Computed values

Calculations on orthorhombic Co2Au5Si (space group Pbam, No. 55) with optB86b-vdW (remark: doubtful: it includes the strain energy of another functional's geometry) yield an energy of formation of 0.09 eV/atom.

With PET-MAD-S 1.6 (machine-learned potential), we obtain for tetragonal LaAgIn5 (space group P4/mmm, No. 123) (remark: without LO-TO splitting) a top optical phonon of 146 cm-1.

With GGA-PBEsol, we obtain for Pb2Sn3HgTe6 (space group C2/m) (-2.4% uniaxial strain along [010], other dimensions held) (remark: doubtful) an energy relative to the unstrained cell of 5.063 meV/atom.

Calculations on monoclinic ordered ZnHf0.5Zr0.5N2 (space group P2/m, No. 10) with HSE06 hybrid DFT (remark: without LO-TO splitting) yield a top optical phonon of 667 cm-1.

With HSE06 hybrid DFT, we obtain for orthorhombic HgAs2 (space group Pna21, No. 33) a density of 7.064 g/cm³, a mean distance to the nearest neighbour of 2.479 Å, a lattice constant a of 10.34 Å, a lattice constant b of 5.747 Å, a lattice constant c of 5.543 Å and a mean distance from the Hg site to its 4 nearest neighbours of 2.682 Å.

Calculations on BaYCu2Ga2 (space group P-3m1) (+1.2% uniaxial strain along [1-100]) with r2SCAN meta-GGA yield a mean transverse strain of -0.364 %.

Calculations on monoclinic CdAl4As2P2S (space group Pm, No. 6) (+1.5% (001) biaxial strain) with HSEsol yield a calculated smallest direct gap of 2.290 eV.

Calculations on tetragonal Ta3Ru (space group P4/mmm, No. 123) (-1.5% (001) biaxial strain) with r2SCAN meta-GGA yield a volume of 16.6 Å³/atom.